La2CuO2(O2)2 [P-1] by r²SCAN+U+rVV10 => bulk modulus B 142 GPa
cubic In2Sn2O7 [Fd-3m, No. 227] by r2SCAN => bulk modulus B 187 GPa
cubic Hf7Ta2C4N5 [Fm-3m, No. 225] by r2SCAN => bulk modulus B 278 GPa
orthorhombic Ba4Cu3O6(O2) [Cmcm, No. 63] by r²SCAN+U+rVV10 => bulk modulus B 88 GPa
triclinic W14O41(O2) [P-1, No. 2] by r2SCAN => bulk modulus B 141 GPa
Bi2TiTeO8 [P-1] by r2SCAN => bulk modulus B 95 GPa
orthorhombic Zr7NbNi4Pd4Sn8 [Imm2, No. 44] by r2SCAN => bulk modulus B 133 GPa
orthorhombic Y5Co3 [Cmcm, No. 63] by r2SCAN => bulk modulus B 49 GPa